At the HSE06 on r²SCAN geometries level, F-43m 3C-SiC with Ti impurities filling 3.12% of the C sites (N_Ti = 1.5×10²¹ cm⁻³) (periodic impurity array (q = 0), undoped r2SCAN latt. params., site sym. 3m, w/o SOC) (remark: not checked against measurements) shows a theoretical mean energy of the second-lowest Ti d level in the gap (above the valence band edge) of 2.10 eV, a theoretical bottom of the second-lowest Ti d level in the gap (above the valence band edge) of 2.10 eV, a theoretical top of the second-lowest Ti d level in the gap (above the valence band edge) of 2.10 eV, a filling of the second-lowest Ti d level in the gap of 100 % and a share on Ti of the second-lowest Ti d level in the gap of 44 %.